Task: estimate the rev-vdW-DF2 result for atomic O adsorbed on Mo(111).
Answer: minimum bond length from adsorbed-species oxygen to surface molybdenum 2.03 angstrom